Computed values

AlB4N5 in I-4m2 by HSE06 -> calculated smallest valence-to-conduction band gap at the same k-point 5.154 eV